Computed values

With r2SCAN+rVV10, we obtain for a C atom (in C2H2; bonded to H and C, and to Si of the surface) of reacted C2H2 (turned into C2H2Cl (with Cl from the slab, on Si)) on chlorine-passivated Si(100)-2×1 surface with a single Cl on every dimer atom (adsorbed at an areal density of 0.85/nm²) (remark: other products may be lower) a bond length C-H of 1.09 Å, a bond length C-C of 1.33 Å, a bond length C-Si (to the surface) of 1.85 Å and a height above the adsorbate-free surface's top heavy atom of -0.1 Å. Calculations on an O atom (bonded to 1 In and 2 Ga; 3.03 Å from the defect) at an O vacancy (charge 0; the missing O was bonded to 1 In, 2 Ga and 1 Zn; nearest metals Ga at 1.5 Å, Zn at 1.8 Å, In at 2.3 Å, Ga at 2.8 Å and Zn at 3.1 Å) in a-In–Ga–Zn–O with cation ratio In:Ga:Zn = 1:4:1 with LAK on r2SCAN geometries (remark: such values missed their lab check; a learned potential made the glass) yield a quadrupole coupling C_Q of ¹⁷O of 3.89 MHz. With r²SCAN, we obtain for one impact of a neutral 50 eV Ar atom on α-quartz SiO2(0001) with 9.7 geminal silanols per nm² plus 2.8 HCl per nm² (incident along the normal, on a line that passes 1.88 Å from Cl 2.1 Å above the top and 0.48 Å from H 0.6 Å above the top, slab at 0 K, at the moment of the greatest force on the projectile) (remark: not checked against measurements; one trajectory, not a mean) a potential energy (relative to the slab at rest and the projectile far away) of 14.89 eV. Calculations on the etch step (*As)2(*AsCl)InCl → the surface without it + InCl(g) (InCl leaving; once the site has reacted with 1 Cl2) on pristine InAs(110) surface (1.57 nm² slab cell) with r2SCAN+rVV10 (remark: other bonds change too) yield a zero-point correction to the reaction energy (to the separated products) of -0.04 eV. Calculations on a Ni self-interstitial in orthorhombic dinickel silicide in Pnma, no. 62 with r2SCAN + transition-state theory with r2SCAN vibrations (remark: this method missed its lab check on diffusion in compounds) yield a log10 of the defect's own diffusion coefficient in cm²/s at 300 °C (along b) of -4.7. Calculations on dissolved Ir in NbSi2 in P6222 (rich limits set by the pure elements or spontaneous vacancies, ignoring other compounds) with RPBE on r2SCAN geometries (remark: the same calculation in r2SCAN missed its lab check; this route is in doubt) yield an equilibrium activation energy of diffusion by Nb vacancies, from its most stable site (Nb-rich) of 8.67 eV and an equilibrium activation energy of diffusion by Nb vacancies, from its most stable site (Si-rich) of 6.36 eV. Calculations on vacancy-mediated migration of Mn in tetragonal molybdenum disilicide in I4/mmm, no. 139 (substituting for Mo, as a complex with a vacant Mo site) with r²SCAN (remark: this method missed its lab check; may not be converged with the cell's size; an upper bound; a lower path may be missing) yield an activation energy of diffusion at a fixed vacancy concentration of 6.17 eV. With PBEsol on HSE06 geometries, we obtain for the S–vacancy complex (S(O)–V(Ga)) in beta-gallium oxide (charge 0, spin 1/2, on the Ga site with 4 O at a mean 1.84 Å and the O site with 3 Ga at a mean 1.87 Å, about C1 symmetry, nucleus: O with 3 Ga at 1.92 to 1.98 Å, 2.4 Å from the atom with the most spin) (remark: a lower, rearranged state exists) an isotropic ¹⁷O hyperfine coupling a of -98.8 MHz, an axial ¹⁷O hyperfine coupling b (A∥ = a + 2b) of -32.9 MHz and a net spin on the atom (in its Voronoi cell) of 0.212 electrons. Calculations on outward diffusion of F at the Si/Ti-terminated C54-TiSi2(131) surface (axes a < b < c, the most weakly bound atom of an adsorbed layer of 5.4 F atoms/nm² (4 per cell), with the others left on the surface, from its most stable site 2.15 to 4.3 Å deep to that up to 2.15 Å deep) with BEEF-vdW + harmonic transition-state theory on rescaled rev-vdW-DF2 geometries and vibrations (remark: not checked against measurements; metastable, as a structure with a displaced host atom lies lower; the saddle leads to a state with a displaced host atom) yield a log10 of the rate constant in s⁻¹ (200 °C) of -0.5, a log10 of the rate constant in s⁻¹ (300 °C) of 1.8 and a log10 of the rate constant in s⁻¹ (400 °C) of 3.5. Calculations on the C–Zr complex (C(O)–Zr(Al)) in alpha-alumina in R-3c, no. 167 (charge 0, spin 1/2, about C1 symmetry, nucleus: Al with 5 O at 1.83 to 2.07 Å and 1 C at 1.94 Å, 1.94 Å from the atom with the most spin) with PBEsol on HSE06 geometries (remark: the isotropic part lacks core polarization) yield an isotropic ²⁷Al hyperfine coupling a of -24.7 MHz and an axial ²⁷Al hyperfine coupling b (A∥ = a + 2b) of 2.01 MHz. With BEEF-vdW on rescaled rev-vdW-DF2 geometries, we obtain for Zr in place of one Co atom 0.1 Å below the Co/Si-terminated CoSi(100) surface (remark: the same calculation in rev-vdW-DF2 missed its lab check on pure metals) a segregation energy (from the like site 4.3 Å deep, negative if this site is favored) of -2.65 eV. Calculations on the Al–H complex (Al(Si)–H(i)) in beta-silicon nitride in P63/m, no. 176 (N↑ − N↓ equivalent to 0 μB at q = 0 and 1 μB at q = -1, higher-lying local minimum at q = 0) with HISS (remark: a lower electronic state was found; one charge is never the lowest (negative U); the carrier changes its orbital on the way; one vibration describes it poorly; from an extrapolated curve; such barriers missed their lab check, and real ones can be far lower) yield a classical capture barrier from the configuration-coordinate curves (electron capture at charge 0) of 0.33 eV, a Marcus capture barrier (electron capture at charge 0) of 0.37 eV and a Marcus capture barrier (hole capture at charge -1) of 0.09 eV.